{"compound": "Al2GeS", "space_group": "I-42d", "method": "derived from AMSET without the carriers' screening of phonons (r2SCAN's bands fitted to HSE06's, with spin-orbit coupling), and from the phonons' Boltzmann equation (r2SCAN)", "ZT_max (p-type, T = 900 K, κ_ph scaled from 300 K)": 0.56}
{"compound": "tetragonal Ag₂AuGe₂Si₃P₆", "space_group": "I4̄2m", "system": "temperature: 300", "method": "derived from AMSET without the carriers' screening of phonons (r2SCAN's bands fitted to HSE06's, with spin-orbit coupling), and from the phonons' Boltzmann equation (r2SCAN)", "ZT_max (p-type, T = 900 K, κ_ph scaled from 300 K)": 6.00}
{"compound": "tetragonal AgCuMgGeTe₄", "space_group": "I4̄", "system": "temperature: 300", "method": "derived from AMSET without the carriers' screening of phonons (r2SCAN's bands fitted to HSE06's, with spin-orbit coupling), and from the phonons' Boltzmann equation (r2SCAN)", "ZT_max (p-type, T = 900 K, κ_ph scaled from 300 K)": 1.90}
{"compound": "NaBiTeSe", "space_group": "R-3m", "method": "derived from AMSET without the carriers' screening of phonons (r2SCAN's bands fitted to HSE06's, with spin-orbit coupling), and from the phonons' Boltzmann equation (r2SCAN+rVV10)", "ZT_max (p-type, T = 900 K, κ_ph scaled from 300 K)": 1.71}